{"formula": "GaAlAsSb (11-20) surface", "sg": "R3m", "case": "6.4 Å film", "xc": "AM05", "electron affinity [eV]": 4.62}
{"formula": "Hf2ZrCN2", "sg": "P3m1", "case": "boron-on-carbon substitution, 1 in 4", "xc": "PET-MAD-S 1.6 (machine-learned potential)", "substitution energy [eV]": 0.98}
{"formula": "Zr4Al2CN", "sg": "P-3m1", "xc": "PBEsol", "unit-cell edge length a [Å]": 3.262, "lattice parameter c [Å]": 14.34}
{"formula": "VNbO4", "sg": "Cmmm", "xc": "PBEsol+U", "net magnetic moment μ [μB/atom]": 0.32}
{"formula": "K4ZnAsP", "sg": "R3m", "xc": "PBE", "volume [A^3/atom]": 36.2}
{"formula": "Mg5Zn2O7", "sg": "C2/m", "xc": "PBE", "unit-cell edge length a [Å]": 10.01, "lattice constant b [Å]": 3.025, "lattice parameter c [Å]": 9.064}
{"formula": "rutile-type iridium dioxide", "case": "neutral oxygen vacancy defect, 24-atom cell", "xc": "PBEsol", "density of states within about 0.4 eV of the Fermi energy [states/eV per atom]": 0.477}
{"formula": "TiW2", "sg": "Fmmm", "case": "(001) surface, 20.0 Å film", "xc": "LDA", "remark": "doubtful: it includes the strain energy of another functional's geometry", "E_surf [J m⁻²]": 3.32}
{"formula": "Hf2CH", "sg": "R-3m", "case": "(10-10) surface, 4.7 Å film", "xc": "PBEsol", "E_surf [J m⁻²]": 2.44}
{"formula": "germanium carbide (11-20) surface", "sg": "R-3m", "case": "4.9 Å film", "xc": "HSEsol", "theoretical energy gap [eV]": 0.00}
{"formula": "KNaPt4Se3S3", "sg": "Cm", "xc": "HSE06", "theoretical energy gap [eV]": 1.75}
{"formula": "AuIn", "sg": "P4/mmm", "xc": "PBE", "formation energy from the elements [eV/atom]": -0.13, "experiment": "AuIn (phase not stated): formation enthalpy -10.8 kcal/mol, or -0.234 eV/atom (298.15 K)"}